DFT-LDA gives Li3WO4(OH) (space group P-1) (compare: mixture) a calculated LDA band gap of 3.75 eV.
DFT-LDA predicts that HfMnZn2 (space group P63mc, #186) (compare: mixture) has a calculated LDA band gap of 0.00 eV.
DFT-LDA gives Ba3FeTiN4 (space group C2/c, #15) (compare: mixture) a calculated LDA band gap of 0.23 eV.